Computed values

DD-PBE0 on HSE06 geometries run on cubic diamond (C), Ru_C defect, charge -1, spin 1/2, about C3v symmetry, nucleus: C with 4 C at 1.50 to 1.56 Å and 1 Ru at 2.47 Å, 2.47 Å from the atom with the most spin, mean of 3 alike finished: isotropic ¹³C hyperfine coupling constant = -8.63 MHz, dipolar ¹³C hyperfine coupling constant T (A∥ = a_iso + 2T) = -0.76 MHz, site spin magnetisation (Voronoi-cell integration) = 0.010 electrons
DFT-HSE06 run on 3C-CSi, (N_C–C_Si) defect complex, 3C polytype, charge 0, spin 1/2, about C3v symmetry, nucleus: C with 4 Si at 1.88 to 1.89 Å, 4.39 Å from the atom with the most spin, mean of 3 alike finished: isotropic ¹³C hyperfine coupling constant = 26.6 MHz, dipolar ¹³C hyperfine coupling constant T (A∥ = a_iso + 2T) = 0.95 MHz, site spin magnetisation (Voronoi-cell integration) = 0.013 electrons, Ns↑ − Ns↓ in the atom's PAW sphere = 0.004 electrons, site-projected net spin of p character (PAW sphere) = 0.005 electrons